Computed values

Crystal & Space group & Theory & Magnetic moment per atom [Bohr magnetons per atom] \\
\hline
Mn2Ir & Cmmm & r2SCAN & 0.0 \\